At the r²SCAN level, monoclinic La4SiSeS2 in P2/m, monoclinic (lattice parameters set to Y4SiSeS2 values) shows a resistivity ρ at 300 K of 21 uOhm cm. According to GGA-PBEsol, hexagonal Hf6PtAl2 in P-62m, hexagonal (at a pressure of 8 GPa) has a min. optical phonon freq. at Γ (imag. as negative) of 85.19 cm⁻¹.